Within r2SCAN, the Fe_Co defect in orthorhombic CoNi₃B₂ (space group Fmm2) (25% Fe) is found to have a density of states within about 0.4 eV of the Fermi energy of 0.682 states/eV per atom, a near-EF spin polarization of -31.05 % and a maximum site-projected spin moment of 2.667 Bohr magnetons.
The Hf_Ta defect in orthorhombic TaPt₂Pd (space group Pmmn) (1 in 8) was studied in PBEsol, where its density of states within about 0.4 eV of the Fermi energy equals 0.466 states/eV per atom.
Within OFR2, the Zn_Mg× defect in rhombohedral Mg₂CoZn₃ (space group R3̄m) (24-atom cell) is found to have a density of states within about 0.4 eV of the Fermi energy of 0.464 states/eV per atom.
The Fe_Mn defect in Cu3Au-type MnPt₃ (1 in 8) was studied in r2SCAN (remark: doubtful), where its density of states within about 0.4 eV of the Fermi energy equals 0.628 states/eV per atom.
Within HSE06, Cd substituting for In in Mg2La3In (space group C2/m) (1 in 4) is found to have a density of states within about 0.4 eV of the Fermi energy of 0.812 states/eV per atom.
Within r2SCAN, the V_Co× defect (11-fold site) in trigonal Fe₂Co₃Pt (space group P3̄m1) (36-atom cell) is found to have a density of states within about 0.4 eV of the Fermi energy of 0.673 states/eV per atom, a near-EF spin polarization of -60.09 %, a total magnetization of the cell of 69.96 Bohr magnetons and a maximum site-projected spin moment of 3.176 Bohr magnetons.
La2AgCu (space group Pmn21) was studied in SG4, where its density of states within about 0.4 eV of the Fermi energy equals 0.967 states/eV per atom.
Mg substituting for Hf (15-fold site) in Hf5Ge3 (space group P63/mcm) (1 in 20) was studied in PBEsol, where its density of states within about 0.4 eV of the Fermi energy equals 0.484 states/eV per atom.
The V_Zr× defect in rhombohedral Zr₂AlN (space group R3̄m) (52-atom cell) was studied in r2SCAN, where its density of states within about 0.4 eV of the Fermi energy equals 0.368 states/eV per atom.
orthorhombic MgPtPdAg (space group Pmmm) was studied in PBEsol, where its density of states within about 0.4 eV of the Fermi energy equals 0.436 states/eV per atom.
Within HSEsol, a neutral In-on-Mg antisite (next to 1 Ga, 7 In and 4 Mg) in Mg4In3Ga2 (space group C2/m) (36-atom cell) is found to have a density of states within about 0.4 eV of the Fermi energy of 0.332 states/eV per atom.
Within r2SCAN+D3(BJ), a neutral O vacancy in Ca4PtBiO (space group I4mm) (35-atom cell) is found to have a density of states within about 0.4 eV of the Fermi energy of 0.359 states/eV per atom.
Within PBEsol, a neutral Cu vacancy (6-fold site) in Cu4GaP10 (space group R3m) (30-atom cell) is found to have a density of states within about 0.4 eV of the Fermi energy of 0.380 states/eV per atom.
The In_Au× defect in cubic Na₃AuIn₂ (space group Fd3̄m) (24-atom cell) was studied in r2SCAN, where its density of states within about 0.4 eV of the Fermi energy equals 0.330 states/eV per atom.
The Zn_Ni defect in tetragonal BaVNiAs₂ (space group I4̄m2) (1 in 5) was studied in PBEsol, where its density of states within about 0.4 eV of the Fermi energy equals 0.600 states/eV per atom, its near-EF spin polarization equals 32.91 %, its total magnetization of the cell equals 6.391 Bohr magnetons and its maximum site-projected spin moment equals 1.226 Bohr magnetons.
Within HSEsol, tetragonal Hf₄Zr₃C₂N₅ (space group I4mm) is found to have a density of states within about 0.4 eV of the Fermi energy of 0.223 states/eV per atom.
The Ga_Al defect (13-fold site) in tetragonal TiFe₂Al₅ (space group I4/mmm) (1 in 20) was studied in r2SCAN (remark: doubtful: the cells may differ in a second way, such as a distortion that only some of them made, so their differences needn't come from the stated change), where its density of states within about 0.4 eV of the Fermi energy equals 0.477 states/eV per atom, its near-EF spin polarization equals -42.56 %, its total magnetization of the cell equals 17.17 Bohr magnetons and its maximum site-projected spin moment equals 2.507 Bohr magnetons.
Within PBEsol, a neutral W vacancy (site 2 of 3) in Ta2NbW5 (space group Pmm2) (32-atom cell) is found to have a density of states within about 0.4 eV of the Fermi energy of 0.850 states/eV per atom.
The Ga_Pt× defect (site 2 of 4) in tetragonal Hf₂Pt₉Ga (space group P4/mmm) (24-atom cell) was studied in PBEsol, where its density of states within about 0.4 eV of the Fermi energy equals 0.291 states/eV per atom.
Within HSE06, Co8Pt (space group I4/mmm) is found to have a density of states within about 0.4 eV of the Fermi energy of 0.418 states/eV per atom, a near-EF spin polarization of -54.18 % and a maximum site-projected spin moment of 2.048 Bohr magnetons.
O substituting for C in TiTaC2 (space group I41/amd) (1 in 16) was studied in HSEsol, where its density of states within about 0.4 eV of the Fermi energy equals 0.214 states/eV per atom.
cubic Mn₄GeS₈ (space group F4̄3m) was studied in HSE06, where its density of states within about 0.4 eV of the Fermi energy equals 0.348 states/eV per atom, its near-EF spin polarization equals 89.56 % and its maximum site-projected spin moment equals 4.042 Bohr magnetons.
Within HSE06, the Si_Al defect (site 4 of 7) in monoclinic Ru₂Pt₅AgAl₇ (space group Cm) (1 in 21) (remark: doubtful: it relaxed to a cell whose proportions differ from the given one's by over 8%) is found to have a density of states within about 0.4 eV of the Fermi energy of 0.352 states/eV per atom.
Within HSE06, trigonal RhAl₆Ge₂ (space group P31m) is found to have a density of states within about 0.4 eV of the Fermi energy of 0.177 states/eV per atom.